1. CoPtNi intermetallic (space group #156), -1.5% isotropic strain within the (112̄0) plane: EAM (force field) V/N 12.0 A^3/atom